DFT results

crystal & symmetry & case & theory & result & measured \\
\hline
Sn2GeSi & R3m & Sb substituting for Sn (next to 1 Si and 3 Sn), 1 in 14 & PW91 & DOS within ~0.4 eV of E_F 0.224 states/eV per atom & - \\
Ir3Co7 & P3m1 & Ni_Co defect (site 6 of 7), 14.3% Ni & optB88-vdW & DOS within ~0.4 eV of E_F 1.170 states/eV per atom; spin polarization near E_F -21.83 %; net magnetic moment of the simulation cell (spin only) 10.34 Bohr magnetons; maximum local spin moment 1.630 Bohr magnetons & - \\
silver (Ag) & Fm-3m & - & GGA-PBEsol & DOS within ~0.4 eV of E_F 0.277 states/eV per atom; direction-averaged ω_p 9.226 eV; direction-averaged ρλ 8.325 10⁻¹⁶ Ω m² & plasma energy 9.1 eV (Drude model parameter) \\
1T-platinum diselenide & P-3m1 & - & r2SCAN+rVV10 & DOS within ~0.4 eV of E_F 0.219 states/eV per atom & - \\